DFT results

Calculations on YTaB4 (space group P6/mmm) with DFT (r2SCAN) yield a net moment of 0.00 μB per atom.